r²SCAN gives a Ga atom (bonded to 4 O; to 5 O without the defect; 2.32 Å from the defect) at an O vacancy (charge +2; the missing O was bonded to 1 In and 3 Ga; nearest metals In at 2.0 Å, Ga at 2.3 Å, Ga at 2.5 Å, Ga at 2.6 Å and Ga at 2.9 Å) in amorphous In-Ga oxide (In:Ga = 1:1) (remark: not checked against measurements; a learned potential made the glass; without the cell's charged background, about 0.2 eV higher per unit of positive charge; with the core hole its sign may differ) an initial-state Ga 1s core-level shift (CLS) from the mean Ga binding energy in the defect-free film of 0.21 eV and a Ga 1s BE shift (initial state only, same atom, defective minus pristine) of 0.10 eV.
r²SCAN gives a Ga atom (bonded to 5 O; to 4 O without the defect; 3.78 Å from the defect) at an O vacancy (charge 0; the missing O was bonded to 2 In and 1 Zn; nearest metals In at 1.6 Å, In at 1.7 Å, Zn at 2.2 Å, Ga at 3.2 Å and Zn at 3.3 Å) in underdense amorphous InGaZnO4 of density 5.24 g/cm³ (remark: not checked against measurements; a learned potential made the glass; with the core hole its sign may differ) an initial-state Ga 1s core-level shift (CLS) from the mean Ga binding energy in the defect-free film of -0.05 eV and a Ga 1s BE shift (initial state only, same atom, defective minus pristine) of -0.06 eV.
r²SCAN predicts that a Ga atom (bonded to 4 O; 3.45 Å from the defect) at an O vacancy holding one H (charge +1; as H on metal; the missing O was bonded to 3 Ga; nearest metals Ga at 1.8 Å, Ga at 1.8 Å, Ga at 2.6 Å, Ga at 3.1 Å and Ga at 3.4 Å) in amorphous Ga2O3 (remark: not checked against measurements; a learned potential made the glass; without the cell's charged background, about 0.2 eV higher per unit of positive charge; with the core hole its sign may differ) has an initial-state Ga 1s core-level shift (CLS) from the mean Ga binding energy in the defect-free film of 0.40 eV and a Ga 1s BE shift (initial state only, same atom, defective minus pristine) of 0.09 eV.
r²SCAN gives a Ga atom (bonded to 5 O; 3.55 Å from the defect) at an O vacancy (charge +2; the missing O was bonded to 2 In and 1 Zn; nearest metals In at 2.2 Å, In at 2.5 Å, Zn at 2.7 Å, Ga at 3.4 Å and Ga at 3.5 Å) in In-Ga-Zn oxide (amorphous, 1:3:2 metal atomic ratio) (remark: not checked against measurements; a learned potential made the glass; includes a lasting rearrangement of the glass; without the cell's charged background, about 0.2 eV higher per unit of positive charge; with the core hole its sign may differ) an initial-state Ga 1s core-level shift (CLS) from the mean Ga binding energy in the defect-free film of 0.17 eV and a Ga 1s BE shift (initial state only, same atom, defective minus pristine) of 0.37 eV.
r²SCAN gives a Ga atom (bonded to 4 O; 2.74 Å from the defect) at an O vacancy (charge +2; the missing O was bonded to 1 In, 1 Ga and 1 Zn; nearest metals Zn at 2.1 Å, Ga at 2.7 Å, In at 2.9 Å, Zn at 3.4 Å and Ga at 3.5 Å) in amorphous In-Ga-Zn oxide (In:Ga:Zn = 1:2:1) (remark: not checked against measurements; a learned potential made the glass; includes a lasting rearrangement of the glass; without the cell's charged background, about 0.2 eV higher per unit of positive charge; with the core hole its sign may differ) an initial-state Ga 1s core-level shift (CLS) from the mean Ga binding energy in the defect-free film of 0.08 eV and a Ga 1s BE shift (initial state only, same atom, defective minus pristine) of 0.51 eV.
r²SCAN predicts that a Ga atom (bonded to 5 O; 3.33 Å from the defect) at an O vacancy holding two H (charge +2; as one H on metal and a hydroxyl; the missing O was bonded to 3 In and 1 Zn; nearest metals In at 2.0 Å, Zn at 2.1 Å, In at 2.3 Å, In at 2.7 Å and Ga at 3.1 Å) in In-Ga-Zn oxide (amorphous, 4:2:3 metal atomic ratio) (remark: not checked against measurements; a learned potential made the glass; without the cell's charged background, about 0.2 eV higher per unit of positive charge; with the core hole its sign may differ) has an initial-state Ga 1s core-level shift (CLS) from the mean Ga binding energy in the defect-free film of 0.49 eV and a Ga 1s BE shift (initial state only, same atom, defective minus pristine) of 0.32 eV.
r²SCAN predicts that a Ga atom (bonded to 4 O; 3.00 Å from the defect) at interstitial H (charge +1; as a hydroxyl; nearest metals In at 2.6 Å, In at 2.7 Å, In at 2.7 Å, Zn at 2.9 Å and Ga at 3.0 Å) in In-Ga-Zn oxide (amorphous, 3:1:2 metal atomic ratio) (remark: not checked against measurements; a learned potential made the glass; the structure isn't a minimum in HSE06; without the cell's charged background, about 0.2 eV higher per unit of positive charge; with the core hole its sign may differ) has an initial-state Ga 1s core-level shift (CLS) from the mean Ga binding energy in the defect-free film of 0.36 eV and a Ga 1s BE shift (initial state only, same atom, defective minus pristine) of -0.05 eV.
r²SCAN predicts that a Ga atom (bonded to 4 O; 3.35 Å from the defect) at an O vacancy holding two H (charge 0; as two H on metals; the missing O was bonded to 1 In and 2 Ga; nearest metals Ga at 2.1 Å, Ga at 2.4 Å, In at 2.5 Å, Ga at 2.9 Å and Ga at 3.3 Å) in In-Ga-Zn oxide (amorphous, 1:4:1 metal atomic ratio) (remark: not checked against measurements; a learned potential made the glass; with the core hole its sign may differ) has an initial-state Ga 1s core-level shift (CLS) from the mean Ga binding energy in the defect-free film of 0.32 eV and a Ga 1s BE shift (initial state only, same atom, defective minus pristine) of 0.00 eV.
r²SCAN gives a Ga atom (bonded to 4 O; to 5 O without the defect; 3.70 Å from the defect) at interstitial H (charge -1; as H on metal; nearest metals Ga at 1.8 Å, Zn at 1.9 Å, In at 2.0 Å, Ga at 3.3 Å and Zn at 3.7 Å) in In-Ga-Zn oxide (amorphous, 2:2:1 metal atomic ratio) (remark: not checked against measurements; a learned potential made the glass; usually not the lowest form at this charge; without the cell's charged background, about 0.2 eV higher per unit of positive charge; with the core hole its sign may differ) an initial-state Ga 1s core-level shift (CLS) from the mean Ga binding energy in the defect-free film of -0.25 eV and a Ga 1s BE shift (initial state only, same atom, defective minus pristine) of -0.19 eV.